Simulation summary

crystal & space group & theory & optical anisotropy Δn & refractive index (RI) \\
\hline
Ag$_{2}$TeF$_{6}$ & P4$_{2}$/mnm, no. 136 & r2SCAN0, of the electrons alone, at long wavelengths & 0.031 & 1.630 \\